DFT results

- Y2Ag2Al3 [C2/m]: r2SCAN ε$_{2}$^inter(0.5 eV) 57, ε$_{2}$^inter(0.75 eV) 51, ε$_{2}$^inter(1 eV) 40, ε$_{2}$^inter(1.25 eV) 31, ε$_{2}$^inter(1.5 eV) 22, ε$_{2}$^inter(2 eV) 16